First-principles data

Ti2NbIn in Cmcm, #63 was studied in r²SCAN, where its absorption cross section per unit volume of a small sphere in water from 400 to 700 nm equals 13 μm²/μm³ and its absorption cross section per unit volume of a small sphere in water from 700 to 1350 nm equals 5.2 μm²/μm³.